DFT results

A vacancy of O next to interstitial H in ZrSiO4 in I41/amd (charge -2, spin 1/2, about C1 symmetry, nucleus: Zr with 1 H at 2.02 Å and 7 O at 2.11 to 2.33 Å, 3.15 Å from the atom with the most spin) was studied in DD-PBE0 on HSE06 geometries, where its integrated spin magnetization in the atom's Voronoi volume equals 0.194 electrons. O interstitial near the o-Hf0.5Zr0.5O2(100)/a-SiO2 interface (4.8 Å into the amorphous SiO2 from interface 1, bonded to 2 Si at charge 0, bonded to 2 Si at charge -2) was studied in DFT-HSE06 (remark: one site in one model; a metastable level; the defect moves or rebonds away from this site; its depth differs with its charge; this method missed its lab check; includes rebonding), where its ΔQ = (Σ mi ΔR_i²)^½ between charge states 0 and -1 equals 19.8 amu^½ Å.